compound & space group & case & theory & remark & result \\
\hline
reduced-density amorphous InGaZnO$_{4}$ (ρ = 5.24 g cm⁻³) & - & Zn atom (bonded to 4 O at 1.89 to 1.98 Å), pristine, quenched model 5 & r²SCAN with semicore states & such values missed their lab check; a learned potential made the glass & quadrupole coupling C_Q of ⁶⁷Zn 21.9 MHz \\
α-cristobalite SiO2(101) with 4.9 single silanols per nm² & - & reaction O-H* + SiMe3(OMe) → O-SiMe3* + MeOH (first ligand exchange), 1.63 nm² cell & ωB97M-V//r²SCAN+rVV10 & not checked against measurements & adsorption energy before reaction (negative if bound) -0.84 eV; reaction energy (from the separated reactants to the separated products) -0.48 eV; reaction energy (from the separated reactants to the adsorbed products, before desorption) -1.27 eV; desorption energy of the gaseous product 0.79 eV \\
diamond cubic Si & Fd$\bar{3}$m, no. 227 & platinum substitutional (PtSi), q = +1, S = 1/2, n$_{def}$ = 1 × 10²⁰ cm⁻³, no scattering by free electrons or holes & HSE06 (partly with r²SCAN force constants) + T-matrix and Boltzmann transport & the same calculation in r2SCAN missed its lab check on dopants that give free carriers; leaves out scattering by the defect's spin or reorientation; rough, as its electronic state depends on the k-points & lattice thermal conductivity at 300 K (free paths limited by boundaries to 20 nm) 12.0 W/(m K); lattice thermal conductivity at 300 K (free paths limited by boundaries to 100 nm) 20.2 W/(m K); lattice thermal conductivity at 300 K (free paths limited by boundaries to 1000 nm) 26.0 W/(m K) \\
monoclinic HfO$_{2}$ & P2$_{1}$/c, no. 14 & aluminum atom occupying a hafnium lattice site adjacent to a nitrogen atom occupying an oxygen lattice site (AlHf–NO), charge +3, spin 1/2, on the O site with 3 Hf at a mean 2.08 Å, about C1 symmetry, nucleus: O with 1 N at 1.30 Å and 2 Hf at 2.16 to 2.38 Å, 1.3 Å from the atom with the most spin & r²SCAN on HSE06 geometries & - & quadrupole coupling eQVzz/h of ¹⁷O -11.5 MHz; net spin on the atom (in its Voronoi cell) 0.232 electrons \\
ring-opening reaction of cyclo[C(CH$_{2}$CH$_{3}$)(O)CHCCHCHCH]* to adsorbed CH$_{3}$CH$_{2}$C(O)CHCCHCHCH over Ru(0001) & - & - & optB88-vdW//rev-vdW-DF2 & not checked against measurements & reaction energy (each species adsorbed separately) -0.56 eV \\
the reaction IrCl(CO)3* + BH2* → Ir(CO)3* + BH2Cl* on Ir(111) & - & - & optB88-vdW//rev-vdW-DF2 & this method puts whole depositions too far uphill & reaction energy (each species adsorbed separately) -0.07 eV \\
ZrHfO$_{4}$ & Pc, no. 7 & copper atom occupying a hafnium lattice site (CuHf), polar orthorhombic phase, Hf and Zr in alternate (001) planes, charge -2, spin 1/2, about C1 symmetry, nucleus: O with 2 Zr at 2.12 to 2.26 Å and 2 Hf at 2.13 to 2.25 Å, 4.45 Å from the atom with the most spin & r²SCAN on HSE06 geometries & - & quadrupole coupling eQVzz/h of ¹⁷O -1.56 MHz; net spin on the atom (in its Voronoi cell) 0.006 electrons \\